DFT results

BaPdO3 in Pm-3m
functional: MACE-MPA-0 (machine-learned potential)
formation enthalpy: -1.41 eV per atom

TaV5C3 in R3
functional: PET-MAD-S 1.6 (machine-learned potential)
GH: 115.7 GPa
Hill Young's modulus EH: 294.4 GPa
stiffness matrix element C11: 442.3 GPa
stiffness matrix element C12: 95.96 GPa
stiffness matrix element C13: 103.6 GPa
stiffness matrix element C33: 443.6 GPa

LaLuCu2O4 in P-3m1
functional: GGA-PBEsol
atomic volume: 16.1 Å3/atom

barium metatantalate in P-31m, +3% (11-20) biaxial strain
functional: TASK
calculated band gap Eg: 5.37 eV
experiment: unstrained BaTa2O6 (orthorhombic): band gap 4.1 eV

CuIn4AlSe8 in P-42m
functional: LDA
remark: doubtful: the gap is so narrow that the bands may be inverted
electron band mass: 0.07 m₀

RaHfO3 in Pm-3m
functional: r2SCAN+D3(BJ)-ATM
formation enthalpy: -3.61 eV per atom

Mg3GeO in Pm-3m
functional: WC
softest optical mode frequency at q = 0 (negative if unstable): 150.9 1/cm

NaMgAsO4 in I-4
functional: GGA-PBEsol
atomic volume: 15.3 Å3/atom